NbPt [Pnma] by PET-OMat-S (machine-learned potential) => formation energy -0.54 eV per atom